{"formula": "H-covered AlN(000-1)", "case": "reaction AlCH3(g) + H* → AlH(CH3)* (insertion in a surface bond) at a surface N atom, H on three top atoms in four, 1.00 nm² cell", "xc": "r²SCAN+rVV10", "TS bond length of the new Al-N bond [Å]": 3.14, "TS bond length of the new Al-H bond [Å]": 1.90, "saddle-point distance R(N···H) of the bond broken in the reaction [Å]": 1.50, "lower bound on the magnitude of the unstable-mode frequency at the transition state [cm^-1]": 1249}